First-principles data

LDA predicts that orthorhombic TiZr (Pmma) (remark: doubtful) has an average Fermi velocity of 2.466 10⁵ m/s.
GGA-PBEsol predicts that tetragonal Pd2AgSn (P4/mmm) (remark: doubtful) has an average Fermi velocity of 6.837 10⁵ m/s.
r²SCAN predicts that tetragonal ZrAuLi (I4mm) (at the lattice parameters of ZrAuCu) has an average Fermi velocity of 2.042 10⁵ m/s.
r²SCAN gives tetragonal Al2SbAs (P4/mmm) (-1.2% strain applied along the [110] axis) (remark: doubtful) an average Fermi velocity of 6.034 10⁵ m/s.
GGA-PBEsol gives delafossite PtCoO2 (+1.2% biaxial strain parallel to (0001)) an average Fermi velocity of 6.752 10⁵ m/s, an energy relative to the unstrained structure of 3.965 meV/atom and an average in-plane stress (tensile positive) of 5.234 GPa.
HSE12s predicts that ZrS (P4/nmm) (remark: doubtful) has an average Fermi velocity of 4.961 10⁵ m/s.
optB88-vdW predicts that tetragonal CuAg2Pd (I4/mmm) (remark: doubtful) has an average Fermi velocity of 9.899 10⁵ m/s.
WC predicts that orthorhombic ScCoC2 (Amm2) (remark: doubtful) has an average Fermi velocity of 2.401 10⁵ m/s.
LAK gives WMoRh2 (Pmmm) (remark: doubtful) an average Fermi velocity of 6.067 10⁵ m/s.
TPSS gives FeSi (Pm-3m) (+1% biaxial strain in the (110) plane) (remark: doubtful) an average Fermi velocity of 1.536 10⁵ m/s.
LDA predicts that cubic CaAg2In (Fm-3m) (at the lattice parameters of YAg2In) (remark: doubtful) has an average Fermi velocity of 7.930 10⁵ m/s.
GGA-PBEsol gives NiAs-type ScTe (P6_3/mmc) (remark: doubtful) an average Fermi velocity of 3.109 10⁵ m/s.
r²SCAN gives hexagonal LaAlSi (P-6m2) (at the lattice parameters of LaAlGe) (remark: doubtful) an average Fermi velocity of 4.295 10⁵ m/s.
LAK predicts that orthorhombic HfSi (Cmcm) (remark: doubtful) has an average Fermi velocity of 5.518 10⁵ m/s.
GGA-PBEsol gives hexagonal CrS (P6_3/mmc) (remark: not the ground state; doubtful) an average Fermi velocity of 3.068 10⁵ m/s.
GGA-PBEsol gives tetragonal ZrTiAgIn (P4mm) (at the lattice parameters of ZrTiCuIn) (remark: doubtful) an average Fermi velocity of 3.259 10⁵ m/s.